Simulation summary

Q: What does LAK on r2SCAN geometries give for an H atom (of a hydroxyl; nearest O at 0.990 and 1.70 Å; its O has Zn at 1.94 Å (which has 4 O), In at 2.11 Å (5 O)) at interstitial H (charge +1; as a hydroxyl; nearest metals Zn at 2.5 Å, In at 2.6 Å, Ga at 2.9 Å, Zn at 2.9 Å and Zn at 3.1 Å) in amorphous InGaZnO4 (cooled at 3 K/ps) (remark: such values missed their lab check, which had only other elements; a learned potential made the glass; includes a lasting rearrangement of the glass)?
A: The C_Q(²H) is 0.213 MHz and the asymmetry ηQ of the quadrupole coupling tensor is 0.04.